Computed values

formula  space group  functional  modulus of rigidity [GPa]  Young's modulus [GPa]  Poisson's ratio ν  density ρ [g cm⁻³]  B [GPa]  AU  measured
Ba7Al4Sb9  Pmmn  r²SCAN+rVV10  17.4  44.8  0.29  5.09  34.3  0.85  density = 5.14 g/cm³ (orthorhombic, calculated from the unit cell, X-ray diffraction)
Mo3MnB3  Cmcm  DFT-r2SCAN  183  452  0.23  8.51  284  0.17  -